Computed values

amorphous Al2O3 with 7.2 OH/nm², reaction C8H11O2Si* + H* → C6H6 + C2H6O2Si* at a full inhibitor layer of trimethoxy(phenyl)silane (bound by SiPh(OMe)3 + H* → SiC8H11O2* + CH4O; 1.8 per nm²), slab cell with a surface area of 1.11 nm² / transition-state theory on r2SCAN+rVV10 (remark: this method missed its lab check on layers' densities and losses; one patch of a glass that a learned potential made; the slab has a lower form; with estimated vibrations) / log10 A_fwd (pre-exponential in s⁻¹, T = 250 °C): 12.7 / lg(k_forward/s⁻¹) at 250 °C: -1.3